Simulation summary

monoclinic ordered Si0.5Ge0.5O2 (P21/c, monoclinic) by DFT (r2SCAN) → formation energy from the elements -2.37 eV per atom
hexagonal C2Hf3S2Ti (P-6m2, hexagonal) by DFT (r2SCAN) → formation energy from the elements -1.51 eV per atom
hexagonal Mo2NbS8Ti (P-6m2, hexagonal) by rev-vdW-DF2 → formation energy from the elements -1.14 eV per atom
cubic CuIrSc2 (Fm-3m, cubic) by DFT (r2SCAN) → formation energy from the elements -0.76 eV per atom
triclinic Ba2Cd2Cu2Te5 (P1, triclinic), P1 ordering, 56% unlike pairs by SevenNet-l3i5 (machine-learned potential) → formation energy from the elements -0.78 eV per atom
orthorhombic As2Bi3Ga3In2 (Imm2, orthorhombic) by DFT (r2SCAN) → formation energy from the elements -0.14 eV per atom
tetragonal AlTa2V3 (P4/mmm, tetragonal) by r2SCAN+rVV10 → formation energy from the elements -0.08 eV per atom
orthorhombic Cu2Lu2PbS6Sr (Amm2, orthorhombic) by DFT (r2SCAN) → formation energy from the elements -1.62 eV per atom
TaPt4Se8Te2 (P3m1) by optPBE-vdW → formation energy from the elements -0.38 eV per atom
tetragonal Te4Ti5 (I4/m, tetragonal) by DFT-LDA (remark: doubtful: it includes the strain energy of another functional's geometry) → formation energy from the elements -0.26 eV per atom
Mg3S2Se (R3m) by hybrid DFT (HSE06) (remark: doubtful: it includes the strain energy of another functional's geometry) → formation energy from the elements -1.51 eV per atom
orthorhombic FeHHf (Pmma, orthorhombic) by rVV10 → formation energy from the elements -0.29 eV per atom
InAsF6 (R-3) by hybrid DFT (HSE06) → formation energy from the elements -2.18 eV per atom
cubic AlCo7 (Fm-3m, cubic) by DFT (r2SCAN) → formation energy from the elements -0.10 eV per atom
KO4Cl (P42/nmc) by DFT-LDA (remark: doubtful: it includes the strain energy of another functional's geometry) → formation energy from the elements -0.95 eV per atom [measured: KO4Cl (Pnma): formation enthalpy -103.2 kcal/mol (single crystal, 298 K)]
tetragonal Ag8Ge (I4/mmm, tetragonal) by PET-OMAD-S (machine-learned potential) → formation energy from the elements 0.04 eV per atom
hexagonal GaNiPtSc (P63mc, hexagonal) by WC (remark: doubtful: it includes the strain energy of another functional's geometry) → formation energy from the elements -0.83 eV per atom
tetragonal Cr2Ta3 (I4/mmm, tetragonal) by hybrid DFT (HSE06) (remark: doubtful: it includes the strain energy of another functional's geometry) → formation energy from the elements 0.34 eV per atom
rhombohedral ordered Sn0.75Ge0.25Se (R3m, rhombohedral) by DFT (PBEsol) → formation energy from the elements -0.38 eV per atom
cubic silicon monoselenide (F-43m, cubic) by DFT (r2SCAN) (remark: doubtful: it includes the strain energy of another functional's geometry) → formation energy from the elements 0.52 eV per atom
Lu2SSe2 (Immm) by DFT (PBEsol) → formation energy from the elements -1.86 eV per atom
LaCoInGaBi (P-1), P-1 order by hybrid DFT (HSE06) (remark: doubtful: it includes the strain energy of another functional's geometry) → formation energy from the elements -0.27 eV per atom
tetragonal CaMgSb (I4/mmm, tetragonal) by PET-OMat-S (machine-learned potential) → formation energy from the elements -0.72 eV per atom
tetragonal CsNSi (P4/nmm, tetragonal) by DFT-LDA → formation energy from the elements -0.02 eV per atom
rhombohedral As6In7N (R3m, rhombohedral) by DFT (r2SCAN) → formation energy from the elements -0.24 eV per atom
tetragonal AgAlPtTi (I-4m2, tetragonal) by DFT (r2SCAN) → formation energy from the elements -0.62 eV per atom
SnGeSe3 (P-31m) by rev-vdW-DF2 → formation energy from the elements -0.30 eV per atom
tetragonal Ga6NiSr (P4/mmm, tetragonal) by DFT (PBEsol) → formation energy from the elements -0.41 eV per atom
orthorhombic CMo3N3Nb (Amm2, orthorhombic) by LAK (remark: doubtful: it includes the strain energy of another functional's geometry) → formation energy from the elements -0.36 eV per atom
tetragonal AsBr2ClPb3 (P4/mmm, tetragonal) by hybrid DFT (HSE06) → formation energy from the elements -0.66 eV per atom
tetragonal FeIr2Nb (P4/mmm, tetragonal) by DFT (PBEsol) → formation energy from the elements -0.44 eV per atom
monoclinic Cd3STe4Zn2 (Cm, monoclinic) by PET-OMAD-S (machine-learned potential) → formation energy from the elements -0.43 eV per atom